Calculated properties

Crystal, Case, Method, Remark, Result
the reaction Ta(NH)Br4* → TaNBr4* + H* on N-terminated ε-TaN(10-11), -, r²SCAN+rVV10//rev-vdW-DF2, this method puts whole depositions too far uphill, reaction energy (each species adsorbed separately) -0.91 eV
amorphous In-Ga-Zn-O (In:Ga:Zn = 5:1:6), "O atom (bonded to 2 In and 1 Zn at 1.95 to 2.18 Å), non-defective cell, melt-quench realization 1", r²SCAN, such values missed their lab check; a learned potential made the glass, quadrupole coupling C_Q of ¹⁷O 5.33 MHz; field-gradient asymmetry η 0.78